First-principles data

Crystal  Symmetry  System  Functional  Remark  Result
Ta2NbMoSe8  P-6m2  neutral Se vacancy (site 2 of 4), 36-atom cell  r²SCAN+rVV10  -  electronic density of states near the Fermi level (within about 0.4 eV) 0.438 states/eV per atom
Al2Ga2Eu  I4/mmm, tetragonal  neutral point defect Ga_Al, 25-atom supercell  DFT (PBEsol)  -  electronic density of states near the Fermi level (within about 0.4 eV) 0.839 states/eV per atom; spin polarisation near the Fermi level 60.83 %; total spin magnetic moment of the cell 34.72 Bohr magnetons; highest spin magnetic moment among all atomic sites 6.797 Bohr magnetons
PdPbO2  Imma, orthorhombic  -  MS-PBEl  doubtful: the average over energy may be far from the value at the Fermi level itself, and can even change the other way  electronic density of states near the Fermi level (within about 0.4 eV) 0.060 states/eV per atom
Pd4Sr2PAs3  P-4m2, tetragonal  -  MS-B86bl  -  electronic density of states near the Fermi level (within about 0.4 eV) 0.493 states/eV per atom
Co6Ti5Sc  Immm, orthorhombic  neutral point defect V_Ti (site 1 of 3), 24-atom supercell  DFT (PBEsol)  -  electronic density of states near the Fermi level (within about 0.4 eV) 0.859 states/eV per atom; total spin magnetic moment of the cell 0.000 Bohr magnetons; highest spin magnetic moment among all atomic sites 0.000 Bohr magnetons
In3Ti4  P6_3/m, hexagonal  -  DFT (PBEsol)  -  electronic density of states near the Fermi level (within about 0.4 eV) 1.048 states/eV per atom; Hill shear modulus 31.18 GPa; polycrystalline Young's modulus (Hill) 85.16 GPa; second-order elastic constant C11 159.9 GPa; second-order elastic constant C12 71.87 GPa; second-order elastic constant C13 78.80 GPa
ZnRh2Y3Mg3  P31m, trigonal  neutral point defect O_i, 27-atom supercell  r²SCAN+rVV10  -  electronic density of states near the Fermi level (within about 0.4 eV) 0.569 states/eV per atom
Al6TiSc  P4/mmm, tetragonal  point defect Cd_Al (next to 8 Al, 2 Sc and 2 Ti), sublattice concentration 1/24  DFT (LDA)  -  electronic density of states near the Fermi level (within about 0.4 eV) 0.409 states/eV per atom
Cu2Y2P3  P-1, triclinic  neutral point defect V_P (4-fold site), 28-atom supercell  r²SCAN+SOC  -  electronic density of states near the Fermi level (within about 0.4 eV) 0.183 states/eV per atom
Al2Au3  R-3m, rhombohedral  neutral point defect Au_i, 35-atom supercell  DFT (r2SCAN)  -  electronic density of states near the Fermi level (within about 0.4 eV) 0.297 states/eV per atom
TaB  Cmcm  -  DFT (r2SCAN)  -  electronic density of states near the Fermi level (within about 0.4 eV) 0.199 states/eV per atom
SnAgPd2  P4/mmm, tetragonal  -  hybrid DFT (HSE06)  -  electronic density of states near the Fermi level (within about 0.4 eV) 0.408 states/eV per atom
Ru2USi2  C2/m, monoclinic  point defect Y_U, sublattice concentration 1/6  DFT (PBEsol)  -  electronic density of states near the Fermi level (within about 0.4 eV) 1.098 states/eV per atom; spin polarisation near the Fermi level 9.60 %; total spin magnetic moment of the cell 1.788 Bohr magnetons; highest spin magnetic moment among all atomic sites 1.647 Bohr magnetons
Cu2In3  P-3m1  Zn substituting for In (11-fold site), 1 in 18  DFT (PBEsol)  -  electronic density of states near the Fermi level (within about 0.4 eV) 0.341 states/eV per atom
ZnCa4Ba  P4/mmm, tetragonal  neutral point defect H_i, 24-atom supercell  DFT (r2SCAN)  -  electronic density of states near the Fermi level (within about 0.4 eV) 1.018 states/eV per atom
LaPd4Ag2  I4/mmm  Cu substituting for Ag, 1 in 8  DFT (PBEsol)  -  electronic density of states near the Fermi level (within about 0.4 eV) 0.406 states/eV per atom